At the DFT (r2SCAN) level, monoclinic Cu3Pd4V2 (space group C2/m, #12) shows a plasma frequency of 2.34 eV, a rms Fermi velocity of 2.15 ×10⁵ m/s, a resistivity times mean free path of 21.4 ×10⁻¹⁶ Ω m², a lowest plasma frequency of 1.71 eV, a highest plasma frequency of 2.73 eV and a resistivity times mean free path along best axis of 16.7 ×10⁻¹⁶ Ω m². At the DFT (r2SCAN) level, orthorhombic BiPt5Pd2 (space group Pbam, #55) shows a mean Bader charge (Pd) of 0.05 e, a mean Bader charge (Pt) of -0.21 e and a mean Bader charge (Bi) of 0.96 e. According to r2SCAN+rVV10, TaTe3 (space group P21/m) has a colour CIELAB (L*) of 72, a colour CIELAB (a*) of 0.00, a colour CIELAB (b*) of 3 and a colour CIELAB (C*) of 3. According to DFT (r2SCAN), tetragonal Cu3K4Cl10 (space group I4/mmm, #139) has an energy of formation of -1.45 eV per atom. At the DFT (r2SCAN) level, Lu2Cu2O2SeS (space group P4mm) shows a distance to the next valence band of 0.00 eV. According to DFT (r2SCAN), Hf3Co6P5 (space group Pmmn) has a mean Bader charge (Hf) of 1.79 e, a mean Bader charge (Co) of -0.12 e and a mean Bader charge (P) of -0.93 e. According to DFT (r2SCAN), hexagonal Al3MnY2 (space group P63/mmc, #194) has a plasma frequency of 3.06 eV, a rms Fermi velocity of 3.40 ×10⁵ m/s, a resistivity times mean free path of 19.8 ×10⁻¹⁶ Ω m², a lowest plasma frequency of 2.77 eV, a highest plasma frequency of 3.57 eV and a resistivity times mean free path along best axis of 15.8 ×10⁻¹⁶ Ω m². According to DFT (r2SCAN), tetragonal Ga2AuNi2 (space group P4/mbm, #127) has a plasma frequency of 4.60 eV, a rms Fermi velocity of 5.20 ×10⁵ m/s, a resistivity times mean free path of 13.3 ×10⁻¹⁶ Ω m², a lowest plasma frequency of 4.17 eV, a highest plasma frequency of 5.36 eV and a resistivity times mean free path along best axis of 9.21 ×10⁻¹⁶ Ω m².